Task: estimate the HSE06 on r²SCAN geometries result for an O vacancy with one H 2.7 Å away (charge 0; as H on metal; the missing O was bonded to 3 In; the metals nearest to the vacant site are In at 1.7 Å, Zn at 2.4 Å, In at 2.5 Å, Zn at 2.5 Å and Zn at 3.2 Å) in amorphous In-Zn oxide (In:Zn = 2:1) (remark: not checked against measurements; a learned potential made the glass; the structure isn't a minimum in HSE06; it may ionize in a larger cell; this form is never the stable one in HSE06).
Answer: standard deviation of the whole ESR pattern from In, Ga and H hyperfine splittings 359.1 mT, standard deviation of the whole ESR pattern from In, Ga and H hyperfine splittings (without the nucleus that adds most) 15.0 mT and participation ratio of the spin (as a share of a cell of about 170 atoms) 0.034

Q: What does optB86b-vdW on r²SCAN geometries give for solute V atoms in dinickel silicide (Ni2Si) [Pnma] (rich limits from the elemental reference phases or the onset of spontaneous vacancy formation, neglecting secondary compound phases) (remark: not checked against measurements)?
A: The equilibrium activation energy of diffusion as an interstitial, from its most stable site (Ni-rich) is 4.52 eV and the equilibrium activation energy of diffusion as an interstitial, from its most stable site (Si-rich) is 4.53 eV.

Task: estimate the HSE06 hybrid DFT result for Sn on Ga's site next to Zn on Ga's site in InGaZnO4 [P2/m] (Ga and Zn ordered in rows, charge +1, spin 1/2, about C1 symmetry, nucleus: Sn with 5 O at 1.97 to 2.06 Å, part of the defect, 4.03 Å from the atom with the most spin) (remark: the isotropic part lacks core polarization).
Answer: principal ¹¹⁹Sn hyperfine value (smallest in size) 18.7 MHz, principal ¹¹⁹Sn hyperfine value (middle in size) 19.9 MHz and principal ¹¹⁹Sn hyperfine value (largest in size) 20.4 MHz

Q: What does r2SCAN meta-GGA give for K migration by the vacancy mechanism in Ru [P63/mmc] (on Ru's site, paired with a vacancy of Ru) (remark: this method missed its lab check on differences between solutes)?
A: The activation energy of diffusion with equilibrium vacancies is 3.90 eV and the activation energy of diffusion at a fixed vacancy concentration is 1.08 eV.

Q: What does HSE06 hybrid DFT give for a substitutional Hg impurity at the Hf site (HgHf) in monoclinic hafnium(IV) oxide (charge -1, spin 1/2, about C1 symmetry, nucleus: O with 2 Hf at 2.06 to 2.08 Å and 1 Hg at 2.21 Å, with the most spin)?
A: The principal ¹⁷O hyperfine value (smallest in size) is 8.95 MHz, the principal ¹⁷O hyperfine value (middle in size) is 10.8 MHz, the principal ¹⁷O hyperfine value (largest in size) is -173 MHz and the core-polarization part of the isotropic ¹⁷O hyperfine coupling is 52.3 MHz.

Q: What does r²SCAN+rVV10 give for the etch step SOCl2(g) → 2 Cl (each on 1 In) + SO (on 1 In and 1 P) (SOCl2 breaking its S-Cl bond) on unpassivated InP(110) surface (1.47 nm² surface cell) (remark: not checked against measurements)?
A: The adsorption energy before reaction (negative if bound) is -0.61 eV and the reaction energy (from the separated reactants to the product) is -2.38 eV.

Task: estimate the r2SCAN meta-GGA result for interstitial H in amorphous Al-Sn-Zn oxide (Al:Sn:Zn = 1:2:4) (charge -1, with H bonded to Zn at 1.80 Å, Sn at 1.83 Å, and 2.57 Å from the nearest O) (remark: a learned potential made the glass; this method's wavenumbers just missed their lab check).
Answer: highest harmonic wavenumber of H 1428 cm-1 and Bader charge of H -0.41 e

Task: estimate the harmonic transition-state theory on r²SCAN+rVV10//rev-vdW-DF2 result for the reaction IrCp(CO)2* + O* → Ir(cyclo[CCHCHCHCH])(CO)2* + OH* on Ir(111) precovered with 5.0 O per nm² (1.61 nm² cell) (remark: the same calculation in rev-vdW-DF2 missed its lab check on clean surfaces' barriers; an adsorbate's ring lies on the surface, and has nearly left its metal; may be too fast, as any rise to the separated fragments isn't counted).
Answer: log10 of the forward rate constant in s⁻¹ (200 °C, per site at unit coverages) 1.5, log10 of the forward rate constant in s⁻¹ (300 °C, per site at unit coverages) 3.7 and log10 of the forward rate constant in s⁻¹ (400 °C, per site at unit coverages) 5.2

Q: What does LAK on r²SCAN geometries give for an O atom (bonded to 2 Ga and 1 Zn; 2.95 Å from the defect) at an O vacancy with one H 2.1 Å away (charge -1; as H on metal; the missing O was bonded to 1 Ga and 2 Zn; the metals nearest to the vacant site are Ga at 1.4 Å, Zn at 1.7 Å, Zn at 1.7 Å, Zn at 2.9 Å and Ga at 3.2 Å) in non-crystalline Ga-Zn oxide of metal composition Ga:Zn = 1:5 (remark: such values missed their lab check; a learned potential made the glass; metals trap two of the electrons, and in HSE06 such forms are almost never as stable as charge +1; the sign means little, as η is near 1)?
A: The quadrupole coupling C_Q of ¹⁷O is 3.57 MHz.

Q: What does DD-r²SCAN give for the Bi–Si complex (Bi_Si–Si_i) in diamond cubic elemental silicon [Fd-3m] (total spin moment of 0 μB in the +1 charge state and 1 μB in the 0 charge state, with a metastable structure in the 0 charge state) (remark: such values missed their lab check)?
A: The relaxation energy (charge +1, from the geometry of charge 0) is 0.07 eV, the Huang Rhys factor (charge +1, from the geometry of charge 0) is 4.1, the effective phonon energy (charge +1, along the +1/0 configuration coordinate) is 18 meV, the relaxation energy (charge 0, from the geometry of charge +1) is 0.07 eV, the Huang Rhys factor (charge 0, from the geometry of charge +1) is 3.9 and the effective phonon energy (charge 0, along the +1/0 configuration coordinate) is 18 meV.

Q: What does HSE06+D3(BJ) give for interstitial O near the interface of amorphous HfO2 on monolayer MoS2 (0.0 Å into the monolayer MoS2 from interface 2, bonded to 1 Hf + 1 S at charge 0, bonded to 1 Hf + 1 S at charge -2) (remark: one site in one model; a metastable level; includes a wider rearrangement of the stack; not converged with the cell's size; this method missed its lab check)?
A: The vertical level above valence band of monolayer MoS2 (charge -1 to -2) is 2.34 eV, the relaxation energy after the vertical transition (charge -1 to -2) is 0.40 eV, the vertical level above valence band of monolayer MoS2 (charge -2 to -1) is 1.60 eV, the relaxation energy after the vertical transition (charge -2 to -1) is 0.34 eV and the mass-weighted displacement ΔQ between the charge states (-1/-2) is 4.7 amu^½ Å.

Q: What does optB88-vdW//rev-vdW-DF2 give for CH3CH2I(ads) → CH3CHI(ads) + H(ads) on Mo(110) at a PF3 precoverage of 3.6 nm⁻² (surface cell area 1.12 nm²) (remark: the same calculation in rev-vdW-DF2 missed its lab check on clean surfaces' barriers; the path may rise further; any barrier to entering the layer is left out; only an estimate, as no saddle converged; further bonds break past the saddle; the top lies below the separated reactants or products)?
A: The energy of the transition state relative to the gas-phase reactant is -1.10 eV.